We ran r2SCAN meta-GGA on tetragonal AlAsIn₂P₂ in #119 and found that its electron effective mass is 0.11 m_e. We ran r2SCAN meta-GGA on rhombohedral Pb₅SSe₄ in #160 and found that its electron effective mass is 0.40 m_e. We ran sX-LDA on trigonal Al₂C₂Sr in #164 and found that its electron effective mass is 0.34 m_e. We ran DFT (PBEsol) on trigonal CdMg₂O₆Zn₃ in #156 and found that its electron effective mass is 0.24 m_e.